When an unsupported 6-cation-layer HfO2 (110) slab cleaved from the tetragonal P42/nmc phase (reference cell for hkl: 3.6 × 3.6 × 5.2 Å, adsorbate loading per face: 1 NH3 per 26 Å²) is calculated with one-shot HSE06 on r2SCAN+rVV10 orbitals and geometries (remark: not checked against measurements; the film left that phase as it relaxed, and what it became depends on the search; the bare film was held to its symmetry), the energy change from the bare film (per NH3 taken up, negative if favorable) is -2.508 eV.

We ran r2SCAN on r2SCAN+rVV10 geometries on a freestanding Hf0.5Zr0.5O2 membrane with (001) faces and 8 cation layers, derived from the polar oIII polymorph (Pca2_1) (c as the polar axis, Hf layers alternating with Zr layers, 26 Å² surface cell with 2 H2O added to each side and 1 H⁺ removed from the positive side and placed on the negative side) (remark: not checked against measurements; rough, as the bare film leaves this phase) and found that its energy change from the bare film (per cell, taking up H2O, negative if favorable) is -6.290 eV.

We ran LDA on r2SCAN+rVV10 geometries on a freestanding ZrO2 membrane with (011) faces and 8 cation layers, derived from the polar oIII polymorph (Pca2_1) (polar c axis, coverage of 3 HCl per 38 Å² on each face) (remark: not checked against measurements; includes the effect of the field from its faces' net charge; it may have no barrier to the lower form; rough, as the bare film leaves this phase; only metastable) and found that its energy change from the bare film (per HCl taken up, negative if favorable) is -1.349 eV.